According to a photodiode's simulation (drift-diffusion, with HSE06's gap and AMSET on r2SCAN's bands), GeS2 [R-3m] has a photodiode bandwidth of 4.13 GHz, a bandwidth-efficiency product of 4.13 GHz, a saturation current density of 321.1 A/cm² and a quantum efficiency at 355 nm of 100 %.
At the Ziman's formula (on r2SCAN's electron-phonon coupling, with PBEsol's spin-orbit correction) level, BaZnSn3 [I4mm, tetragonal] shows a rise of the phonon-limited resistivity with temperature at 300 K in r2SCAN, with any correction for spin-orbit coupling of 0.341 % per K.